## ScLa2Zn3 (#123)
PET-MAD-S 1.6 (machine-learned potential) results
incompressibility: 53 GPa

## MoPd2 (#139), on the lattice of TaPd2
r2SCAN meta-GGA results
calculated E_g: 0.0 eV

## Ca2AuPd (#123)
HSE12s results
cell volume per atom: 24 Å³ per atom

## Sc2S3 (#71), on the lattice of Sc2Se3
r2SCAN meta-GGA results
average nearest-neighbor distance ⟨d_NN⟩: 2.603 Å
mean S-site bond distance (CN = 4): 2.668 Å

## BaAgAl2Si (Imm2), on the lattice of BaMgAl2Si
DFT (PBEsol) results
electron-phonon coupling constant λ: 0.356
electronic mean free path at T = 300 K: 8.364 nm

## Sc3CuO (#221)
vdW-DF-C09 results
remark: without LO-TO splitting
maximum zone-center phonon frequency (no LO-TO splitting): 533 cm-1

## Ba2CuS3 (Immm)
r2SCAN meta-GGA results
remark: without LO-TO splitting
maximum zone-center phonon frequency (no LO-TO splitting): 293 cm-1

## Cu2ZnIn2Se2S3 (#8)
HSE06 hybrid DFT results
calculated E_g: 1.1 eV

## InGaSSe (#186)
r2SCAN+D3(BJ) results
lattice parameter a: 3.787 Å
c: 16.35 Å
density ρ: 4.834 g cm⁻³
average nearest-neighbor distance ⟨d_NN⟩: 2.493 Å

## LuScIn4S8 (C2/m), -1% biaxial strain in the (010) plane
PET-OMAD-S (machine-learned potential) results
lowest zone-centre optic mode frequency (negative when imaginary): 40.62 cm-1

## Mg6La4CuAg (#42)
HSE03 results
cell volume per atom: 27 Å³ per atom

## BaSr3H6Br2 (#8)
GW (G0W0@r2SCAN) results
calculated E_g: 4.0 eV

## TaWS4 (P-6m2)
HSE06+D3(BJ) results
remark: without LO-TO splitting
maximum zone-center phonon frequency (no LO-TO splitting): 450 cm-1

## Al2NP (#26)
r2SCAN+D3(BJ) results
effective mass of electrons: 0.26 m₀

## ScCoAgZn (Imm2)
HSE12s results
calculated E_g: 0.0 eV

## Ruddlesden-Popper Ba2SnO4 (I4/mmm), -1.6% biaxial strain in the (001) plane
DD-RSH-CAM results
calculated E_g: 5.9 eV

## AsSeCl (P3m1)
HLE16 results
effective mass of electrons: 0.38 m₀

## BaAu2ZnGa (#119)
vdW-DF-cx results
remark: without LO-TO splitting
maximum zone-center phonon frequency (no LO-TO splitting): 177 cm-1

## CuInGeS4 (#82), +3% biaxial strain in the (100) plane, other dimensions held
HSE06 hybrid DFT results
calculated lowest direct bandgap: 2.173 eV

## BaMgAl (#139)
DFT (PBEsol) results
cell volume per atom: 31 Å³ per atom

## CaInO2Cl (#12)
HSE06 hybrid DFT results
lattice parameter a: 11.18 Å
cell parameter along the b axis: 3.942 Å
c: 8.662 Å
density ρ: 3.999 g cm⁻³
average nearest-neighbor distance ⟨d_NN⟩: 2.263 Å
conventional-cell β: 104.7 degrees

## Re3Al2Si4 (#5)
PET-MAD-S 1.6 (machine-learned potential) results
incompressibility: 196 GPa

## MgHg7SSe7 (P3m1)
HSEsol+SOC results
remark: doubtful: the gap is so narrow that the bands may be crossed or inverted
calculated lowest direct bandgap: 0.101 eV

## Rb3NaAuICl2 (#6)
HSE06 hybrid DFT results
remark: doubtful
hole effective mass m_h* harmonically averaged over directions: 1.901 m₀